DFT results

## cubic GaOsCa2O6 (No. 225)
GGA-PBEsol results
remark: not the ground state
volume per atom: 11.4 A^3/atom

## rhombohedral WTa4C5 (No. 166)
MACE-MPA-0 (machine-learned potential) results
volume per atom: 11.0 A^3/atom

## monoclinic ordered Zr0.25Ti0.75O2 (No. 3), under 15 GPa
MACE-MPA-0 (machine-learned potential) results
remark: without LO-TO splitting
highest phonon wavenumber at q = 0 (without LO–TO splitting): 786 cm-1

## IrNiGe (P63/mmc)
GGA-PBEsol results
length of lattice vector a: 4.029 Å
c lattice constant: 5.441 Å
ρ: 14.05 g/cm³
mean nearest-neighbour distance: 2.449 Å

## cubic Co6RuLu4Ge6 (No. 229)
GGA-PBE results
length of lattice vector a: 8.040 Å

## hexagonal indium bismuthide (No. 194)
PET-OMat-S (machine-learned potential) results
bulk modulus K: 42 GPa

## orthorhombic TiGeO4 (No. 65), constrained to the ZrGeO4 lattice
GGA-PBEsol results
remark: without LO-TO splitting
highest phonon wavenumber at q = 0 (without LO–TO splitting): 671 cm-1

## trigonal Ti3Sr2BaO9 (No. 164)
r²SCAN results
average electron effective mass: 0.62 m_0

## tetragonal ordered In0.5Ga0.25Al0.25As (No. 82)
rev-vdW-DF2 results
volume per atom: 26.4 A^3/atom

## SbTaBi2Cl2 (P-6m2)
PBE+D3(BJ) results
volume per atom: 23.9 A^3/atom

## trigonal Nb4Cr2C3 (No. 164)
PET-OMat-S (machine-learned potential) results
GH: 82.11 GPa
Young's modulus E in the Hill approximation: 217.1 GPa
stiffness matrix element C11: 350.0 GPa
stiffness matrix element C12: 143.2 GPa
stiffness matrix element C13: 113.7 GPa
stiffness matrix element C33: 390.1 GPa

## rhombohedral Ni3Sb (No. 166)
GGA-PBE results
ρ: 8.393 g/cm³
mean nearest-neighbour distance: 2.487 Å
length of lattice vector a: 3.080 Å
c lattice constant: 21.51 Å
⟨dNN⟩ (Sb site, 12-fold coordination): 2.843 Å